DFT results

When the band of the symmetric Si-C stretch of CH3 bonded to Si (mixed with the motion of the slab's own bonds; symmetric Si-O stretch of O bonded to two Si; one mode per cell) at the reacting site after the step O-H* + SiMe3(NMe2) → O-SiMe2(NMe2)* + CH4 on amorphous SiO2 with 4.1 OH per nm² (1.5 nm² cell) is calculated with r²SCAN+rVV10 (remark: one small patch, and a learned potential made the glass; the product may have lower forms), the mean bond length ⟨r⟩ of the stretching bonds is 1.852 Å.